the reaction Ru(tmm)(CO)3* → Ru(tmm)(CO)2* + CO* on Ru(10-15) precovered with 8.9 O per nm² (1.69 nm² cell, tmm: trimethylenemethane) was studied in harmonic transition-state theory on r2SCAN+rVV10//rev-vdW-DF2 (remark: the same calculation in rev-vdW-DF2 missed its lab check on clean surfaces' barriers; the layer rearranges into a higher form than its reference, and a lower one may exist; an adsorbed state may be short-lived; the layer has a lower arrangement that the search missed; the barrier may be far too high, as the path may not begin at the reactant's lowest pose; the search may have missed a lower arrangement of the layer; may be too fast, as any rise to the separated fragments isn't counted), where its log10 of the forward rate constant in s⁻¹ (200 °C) equals 7.2, its log10 of the forward rate constant in s⁻¹ (300 °C) equals 8.2 and its log10 of the forward rate constant in s⁻¹ (400 °C) equals 8.9.

A substitutional Cd atom (CdGe) in diamond-cubic germanium (at the measured lattice, charge 0, spin 1, about C3v symmetry, nucleus: Ge with 4 Ge at 2.44 to 2.46 Å, 2.44 Å from the atom with the most spin, mean of 6 alike) was studied in HSE (remark: probably depends on the cell's size; sensitive to the k-mesh; the isotropic part lacks core polarization), where its isotropic ⁷³Ge hyperfine coupling a equals 0.28 MHz and its axial ⁷³Ge hyperfine coupling b (A∥ = a + 2b) equals -0.99 MHz.

Within PBE0-D3(BJ) on r2SCAN+rVV10 geometries, one Xe atom in a-SiO2 (normal density, bond-switching model) (remark: not checked against measurements; the glass is a bond-switching model) is found to have a barrier to permeation (highest point of the easiest path through the glass, relative to the free gas, median over 5 cells) of 2.44 eV and a barrier to diffusion (highest point of the easiest path through the glass, relative to the lowest site, median over 5 cells) of 2.66 eV.

Within r²SCAN, a Ga atom (bonded to 4 O; 3.29 Å from the defect) at interstitial H (charge -1; as H on metal; nearest metals Ga at 1.6 Å, Ga at 2.8 Å, Ga at 2.9 Å, Ga at 3.0 Å and Ga at 3.2 Å) in amorphous Ga2O3 (remark: such values missed their lab check; a learned potential made the glass; usually not the lowest form at this charge) is found to have a quadrupole coupling C_Q of ⁷¹Ga of 22.2 MHz and a field-gradient asymmetry η of 0.68.

Within PBEsol + Kubo-Greenwood, randomly distributed Si_Al substitutional defects in scandium trialuminide in Pm-3m (12.0 per 100 lattice sites, or 16% of the Al sites, atoms at rest, averaged over directions) is found to have a residual resistivity of 20.2 μΩ cm and a residual resistivity per defect concentration of 1.7 μΩ cm per % of sites.

Within r²SCAN, an Y dopant on a B site (YB) in cubic boron monoarsenide (charge +2, Y relaxed off the site) (remark: rough, as its electronic state depends on the k-points; sensitive to a small gap between the defect's levels) is found to have a stretching force constant between Y and As (the nearest As among the neighbors of Y and of its starting site) of 13.8 eV/Å², a stretching force constant between Y and As (the 2nd to 3rd nearest As among the neighbors of Y and of its starting site) of 12.3 eV/Å², a stretching force constant between Y and B (the 2 nearest B among the neighbors of Y and of its starting site) of 2.8 eV/Å² and a stretching force constant between Y and As (the 4th nearest As among the neighbors of Y and of its starting site) of 4.1 eV/Å².

The band of the Si-N stretch of NH2 bonded to Si (3 modes per cell) at the reacting site after the step N-H* + MoO2Cl2 → N-MoO2Cl* + HCl on 2×1-reconstructed (100) face of silicon with each row consisting of identically oriented NH2–Si–Si–H dimers (1.2 nm² cell) was studied in r2SCAN+rVV10 (remark: the product may have lower forms), where its harmonic wavenumber of the band's lowest mode equals 782 cm-1 and its harmonic wavenumber of the band's highest mode equals 824 cm-1.

An O atom (bonded to 2 Ga and 1 Zn; to 2 Ga and 2 Zn without the defect; 3.90 Å from the defect) at an O vacancy holding one H (charge -1; as H on metal; the missing O was bonded to 1 Ga and 3 Zn; nearest metals Zn at 1.3 Å, Ga at 1.7 Å, Zn at 2.0 Å, Zn at 2.1 Å and Zn at 3.2 Å) in amorphous gallium zinc oxide with an atomic Ga:Zn ratio of 1:2 was studied in r²SCAN (remark: such values missed their lab check; a learned potential made the glass; it may ionize in a larger cell; metals trap two of the electrons, and in HSE06 such forms are almost never as stable as charge +1), where its quadrupole coupling C_Q of ¹⁷O equals 4.71 MHz and its field-gradient asymmetry η equals 0.33.